DFT results

Sn₃GaCu₄Sr₂ (P-4m2, No. 115), neutral interstitial Xe atom, vs. pure elements, 30 atoms/cell; DFT-HSE06 (remark: doubtful: it includes the strain energy of another functional's geometry); defect formation energy 5.2 eV
AgPd₄La₂Sb₃ (P-4m2, No. 115), neutral vacant Sb site (4-fold site), vs. pure elements, 30 atoms/cell; r2SCAN+SOC (remark: doubtful: it includes the strain energy of another functional's geometry); defect formation energy 2.9 eV
Zr6AuSn2 (P31m), neutral Zr vacancy (13-fold site), 27-atom cell, from the pure elements; r2SCAN+SOC (remark: doubtful: it includes the strain energy of another functional's geometry); defect formation energy 3.1 eV
IrTiSc (P31m, No. 157), neutral vacant Ir site (9-fold site), vs. pure elements, 27 atoms/cell; DFT-r2SCAN; defect formation energy 4.6 eV
ZnHf₂C (P2₁/m, No. 11), neutral vacant C site, vs. pure elements, 32 atoms/cell; DFT-PBEsol; defect formation energy 2.8 eV
In₄NP₂As (Pmm2, No. 25), neutral interstitial H atom, vs. pure elements, 32 atoms/cell; DFT-HSE06 (remark: doubtful: it includes the strain energy of another functional's geometry); defect formation energy 0.5 eV
TaCs₂F₂Br₄ (C2/m, No. 12), neutral Ta interstitial, vs. pure elements, 36 atoms/cell; DFT-PBEsol; defect formation energy 3.5 eV
CoHfSi (Pnma, No. 62), neutral Co interstitial, vs. pure elements, 24 atoms/cell; r2SCAN-L (remark: doubtful: it includes the strain energy of another functional's geometry); defect formation energy 2.5 eV
Mo₂Se₃Te (R3m, No. 160), neutral antisite Mo on the Te sublattice, vs. pure elements, 24 atoms/cell; DFT-HSE06 (remark: doubtful: it includes the strain energy of another functional's geometry); defect formation energy 4.1 eV
Rh₇Sc₃P₄ (C2/m, No. 12), neutral vacant P site (5-fold site), vs. pure elements, 28 atoms/cell; DFT-PBEsol; defect formation energy 3.6 eV
Pb₆Se₅Te (Pmmm, No. 47), neutral vacant Se site (site 1 of 3), vs. pure elements, 24 atoms/cell; DFT-r2SCAN; defect formation energy 2.6 eV
Ga₂AuSe₄ (P-42m, No. 111), neutral vacant Se site, vs. pure elements, 28 atoms/cell; r2SCAN+SOC (remark: doubtful: it includes the strain energy of another functional's geometry); defect formation energy 1.3 eV
CaH2ZnSiO5 (Cc), neutral H vacancy (site 2 of 2), 40-atom cell, from the pure elements; DFT-r2SCAN; defect formation energy 3.2 eV
Ta3Mo (Pmma), neutral Ta vacancy (site 1 of 3), 32-atom cell, Mo-rich; SevenNet-0 (machine-learned potential); defect formation energy 2.6 eV
Ti2W (I4/mmm), neutral Ti-on-W antisite, 27-atom cell, Ti-rich; DFT-r2SCAN; defect formation energy 0.0 eV
AlGa₃P₂As₂ (Fmm2, No. 42), neutral antisite As on the P sublattice, vs. pure elements, 32 atoms/cell; DFT-HSE06 (remark: doubtful: it includes the strain energy of another functional's geometry); defect formation energy 0.1 eV
In₂Mg₆N (P4/mmm, No. 123), neutral interstitial Ne atom, vs. pure elements, 36 atoms/cell; PET-OMAD-S (machine-learned potential); defect formation energy 2.4 eV
InZr₂ (P6₃/mmc, No. 194), neutral vacant In site, Zr-rich limit, 36-atom supercell; AM05 (remark: doubtful: it includes the strain energy of another functional's geometry); defect formation energy 2.2 eV
YPd6Ga4 (P-6m2), neutral Ga vacancy (9-fold site), 33-atom cell, from the pure elements; AM05 (remark: doubtful: it includes the strain energy of another functional's geometry); defect formation energy 2.6 eV
Zn₄Mg₂SeTe₅ (P3m1, No. 156), neutral vacant Te site (site 4 of 5), vs. pure elements, 36 atoms/cell; MACE-MPA-0 (machine-learned potential); defect formation energy 3.2 eV
Nb12Al3Sn (Pmmm), neutral Nb vacancy (site 5 of 5), 32-atom cell, from the pure elements; optPBE-vdW (remark: doubtful: it includes the strain energy of another functional's geometry); defect formation energy 2.0 eV
Y₆As₂SbBi₃ (P-1, No. 2), neutral vacant Y site (next to 2 As, 3 Bi and 1 Sb), vs. pure elements, 36 atoms/cell; DFT-HSE06 (remark: doubtful: it includes the strain energy of another functional's geometry); defect formation energy 5.1 eV
Zr3IrCoNiAl3 (P3), neutral Ir-on-Zr antisite, 27-atom cell, from the pure elements; r2SCAN+SOC (remark: doubtful: it includes the strain energy of another functional's geometry); defect formation energy 1.5 eV
AlB2As3 (P3m1), neutral Al vacancy, 54-atom cell, from the pure elements; DFT-r2SCAN (remark: doubtful); defect formation energy 1.2 eV